Task: estimate the r2SCAN meta-GGA result for Pd7As2Se2 in C2/m.
Answer: width of the photon-energy range with hyperbolic dispersion 0.00 eV and average interband ε₂ between 800 and 2500 nm 39

Q: What does r2SCAN meta-GGA give for Ca2LaPt2 in P2_1/m?
A: The width of the photon-energy range with hyperbolic dispersion is 0.00 eV and the average interband ε₂ between 800 and 2500 nm is 31.

Task: estimate the r2SCAN meta-GGA result for LaPd3B in P4mm.
Answer: width of the photon-energy range with hyperbolic dispersion 0.00 eV and average interband ε₂ between 800 and 2500 nm 33

Task: estimate the r2SCAN meta-GGA result for Y2Pd4ZnSn3 in P-4m2.
Answer: width of the photon-energy range with hyperbolic dispersion 0.00 eV and average interband ε₂ between 800 and 2500 nm 33

Task: estimate the r2SCAN meta-GGA result for ordered Mg0.8Zn0.2 in I4/m.
Answer: width of the photon-energy range with hyperbolic dispersion 0.00 eV and average interband ε₂ between 800 and 2500 nm 66

Q: What does r2SCAN meta-GGA give for Sc4Ir2PtZn in R-3m?
A: The width of the photon-energy range with hyperbolic dispersion is 0.00 eV and the average interband ε₂ between 800 and 2500 nm is 50.

Task: estimate the r2SCAN meta-GGA result for SrCaPd2Ga2 in P-3m1.
Answer: width of the photon-energy range with hyperbolic dispersion 0.04 eV and average interband ε₂ between 800 and 2500 nm 23

Task: estimate the r2SCAN meta-GGA result for Sr2AgAu4Si3 in P-4m2.
Answer: width of the photon-energy range with hyperbolic dispersion 0.00 eV and average interband ε₂ between 800 and 2500 nm 23

Task: estimate the r2SCAN meta-GGA result for Mn2CrGa in P4/mmm.
Answer: width of the photon-energy range with hyperbolic dispersion 0.00 eV and average interband ε₂ between 800 and 2500 nm 27

Q: What does r2SCAN meta-GGA give for Ta5Mo3 in P2/m?
A: The width of the photon-energy range with hyperbolic dispersion is 0.00 eV and the average interband ε₂ between 800 and 2500 nm is 40.

Q: What does r2SCAN meta-GGA give for Pd6SnSbTe in I4mm?
A: The width of the photon-energy range with hyperbolic dispersion is 0.00 eV and the average interband ε₂ between 800 and 2500 nm is 46.

Q: What does r2SCAN meta-GGA give for La2Ag3Zn4Al in P-4m2?
A: The width of the photon-energy range with hyperbolic dispersion is 0.00 eV and the average interband ε₂ between 800 and 2500 nm is 42.

Q: What does r2SCAN meta-GGA give for AgGa4Al5 in C2/m?
A: The width of the photon-energy range with hyperbolic dispersion is 0.00 eV and the average interband ε₂ between 800 and 2500 nm is 115.

Q: What does r2SCAN+rVV10 give for AuSn4Se2S in P2/m?
A: The width of the photon-energy range with hyperbolic dispersion is 0.00 eV and the average interband ε₂ between 800 and 2500 nm is 37.

Task: estimate the r2SCAN meta-GGA result for NiPdAl in P4/nmm.
Answer: width of the photon-energy range with hyperbolic dispersion 0.00 eV and average interband ε₂ between 800 and 2500 nm 24

Task: estimate the r2SCAN meta-GGA result for O3-NaTiS2.
Answer: width of the photon-energy range with hyperbolic dispersion 0.45 eV and average interband ε₂ between 800 and 2500 nm 5.1